Sb2S3 [P21/m], (011) surface, ending in S over S and S; r2SCAN+rVV10; E_surf 0.29 J m-2
HgS₀.₂₅₇Te₀.₇₄₃ [F-43m], randomly substituted solid solution; r2SCAN+rVV10; mean atomic volume 32.1 Å3/atom